DFT results

Crystal, Space group, System, Functional, Volume per atom [Å3/atom]
HfZnZr4, "P4/mmm, tetragonal", -, r2SCAN, 21.6
Lu2N, "P-3m1, trigonal", -, SevenNet-l3i5 (machine-learned potential), 18.7
AlAs5In5Sb, "P1, triclinic", -, MACE-MPA-0 (machine-learned potential), 29.9
beta-HfMo2O8, C2/c, +1% biaxial strain in the (001) plane, HSE06, 13.2
LaLu3O6, R3, -, r2SCAN, 14.4
BaGe2O3, "Imma, orthorhombic", -, PBEsol, 18.3
AuLiPbTe2, "P2/c, monoclinic", -, PBEsol, 28.3
AcZn2PN4, I-42m, +1.5% biaxial strain in the (100) plane, r2SCAN+rVV10, 12.6
Cd4O3S, I-42m, at 12 GPa, PET-OMAD-S (machine-learned potential), 14.4
Co3NiCu8, P-3m1, -, HSEsol, 11.5
K3Na2RbSb2, "P3m1, trigonal", -, LC-ωPBE, 37.7
AlB3N4, "Pm, monoclinic", -1.5% uniaxial deformation along [001], GFN1-xTB (tight binding), 8.0
Mg3RhSc4, "P4/mmm, tetragonal", -, SOGGA11, 23.1
InNi2Ga, P4/mmm, -, HSE06, 13.6
AgO2Rb, "Pmmm, orthorhombic", -, r2SCAN, 17.3
Cu3Zn, "I4/mmm, tetragonal", -, HSE06, 12.5